First-principles data

hexagonal Y3Ag3PbSi2 (space group P-6) by DFT (LDA) (remark: doubtful: it includes the strain energy of another functional's geometry) → mixing energy relative to YAgPb and YAgSi in the P-62m structure 24.56 meV/atom